Simulation summary

Compound  Case  Functional  Remark  a_iso(²³Na) [MHz]  b(²³Na) [A∥ = a + 2b] [MHz]
wurtzite AlN  Na on the Al site, charge +1, spin 3/2, about C3v symmetry, nucleus: Na with 4 N at 2.19 to 2.22 Å, part of the defect, 2.19 Å from the atom with the most spin  HSE  the isotropic part lacks core polarization  -20.2  -2.58